At the DFT-PBEsol level, a strontium-on-lanthanum substitution in Mg2LaAg [F-43m] (site fraction 1/8) shows a substitution energy of 0.68 eV.

At the DFT-HSE06 level, Cd substituting for Ag in AgHg2AlS4 [I-42m] (1 in 5) (remark: doubtful: it includes the strain energy of another functional's geometry) shows a substitution energy of 0.24 eV.

According to DFT-PBEsol, a cerium-on-calcium substitution in cubic CaSiO3 perovskite [Pm-3m] (site fraction 1/8) has a substitution energy of 2.39 eV.

At the r2SCAN-L level, a sodium-on-iron substitution (next to 4 Fe and 4 Si) in Fe3Si [Fm-3m] (site fraction 1/24) (remark: doubtful: it includes the strain energy of another functional's geometry) shows a substitution energy of 2.95 eV.

According to PET-OMat-S (machine-learned potential), Sn substituting for P (site 2 of 2) in CsSiP2O7F [P21] (1 in 8) has a substitution energy of 5.28 eV.

According to MS1, Mo substituting for Ir in fcc Ir [Fm-3m] (1 in 27) (remark: doubtful: it includes the strain energy of another functional's geometry) has a substitution energy of -1.55 eV.

According to DFT-PBEsol, F substituting for O (site 2 of 3) in Ba2SrTaO6 [P21/c] (1 in 24) has a substitution energy of -3.47 eV.

According to DFT-PBEsol, a hafnium-on-yttrium substitution (10-fold site) in Y2NiGe6 [Pm] (site fraction 1/8) has a substitution energy of 0.91 eV.

At the r2SCAN+rVV10 level, a gallium-on-tin substitution in HfZr2SnSe8 [P-3m1] (site fraction 1/4) shows a substitution energy of 0.69 eV.

At the PET-MAD-S 1.6 (machine-learned potential) level, a mercury-on-indium substitution in Mg2InBi [Pmmn] (site fraction 1/8) shows a substitution energy of -0.27 eV.

According to DFT-r2SCAN, a tantalum-on-zinc substitution in ilmenite-type ZnGeO3 [R-3] (site fraction 1/8) has a substitution energy of 1.46 eV.

According to DFT-PBEsol, an indium-on-nickel substitution in NiTl2OsO6 [Fm-3m] (site fraction 1/4) (remark: not the ground state; doubtful) has a substitution energy of -2.22 eV.